Computed values

formula  space group  case  theory  remark  defect formation energy [eV]
InScYN3  No. 156  In_Y^{0} center, 24 atoms per supercell, pure elements as reference  BLYP  doubtful: it includes the strain energy of another functional's geometry  4.27
antifluorite Rh2P  -  Rh_P^{0} center, Rh-rich environment, 24 atoms per supercell  GGA-PBE  -  2.58
GeBiSbSe4  No. 160  V_Se^{0} center (next to 3 Sb), 28 atoms per supercell, pure elements as reference  rev-vdW-DF2  -  1.64
NbZr3N4  No. 65  V_Zr^{0} center (site 1 of 2), 32 atoms per supercell, pure elements as reference  GGA-PBEsol  -  3.04
Ti3SrBa2O9  No. 99  V_O^{0} center (site 3 of 6), 30 atoms per supercell, pure elements as reference  GGA-PBE  doubtful: it includes the strain energy of another functional's geometry  5.36
ordered Si0.5Ge0.125Sn0.375  No. 160  Sn_Si^{0} center (next to 4 Si), 32 atoms per supercell, pure elements as reference  GGA-PBEsol  -  0.02
PdSeS  No. 29  V_S^{0} center, 24 atoms per supercell, pure elements as reference  PET-OMat-S (machine-learned potential)  doubtful: it includes the strain energy of another functional's geometry  1.50
CrMo2WN4  No. 156  V_Mo^{0} center (site 2 of 2), 32 atoms per supercell, pure elements as reference  GGA-PBE  doubtful  0.28